Task: estimate the DFT-r2SCAN result for the (110) face of Co4Ni3 in No. 71 (t_film = 6.0 Å).
Answer: work function φ 4.98 eV